Within rev-vdW-DF2, cubic GeSe is found to have a formation energy per atom of -0.25 eV per atom. Experiment gives GeSe (Pnma) a formation enthalpy of -50.3 kJ/mol, or -0.261 eV/atom (298.15 K, fluorine combustion calorimetry).
Ni3Pd2 in Immm, #71 (FM) was studied in DFT-PBE, where its formation energy per atom equals 0.04 eV per atom.
SnZnO2 in P4mm was studied in DFT (LDA) (remark: doubtful: it includes the strain energy of another functional's geometry), where its formation energy per atom equals -1.41 eV per atom.
Within DFT-PBE, RhCo in P3m1 (remark: doubtful: it includes the strain energy of another functional's geometry) is found to have a formation energy per atom of 0.09 eV per atom.
Within DFT (LDA), a sheet of SnGeSe2 (remark: doubtful: it includes the strain energy of another functional's geometry) is found to have a formation energy per atom of -0.23 eV per atom.
NbTiGe2 in Cmmm was studied in vdW-DF-C09, where its formation energy per atom equals -0.40 eV per atom.
Within PBE+U, Mn2Se3O8 in C2/c is found to have a formation energy per atom of -1.55 eV per atom.
Zr2LuLaO7 in Imma, #74 was studied in DFT-PBEsol, where its formation energy per atom equals -3.51 eV per atom.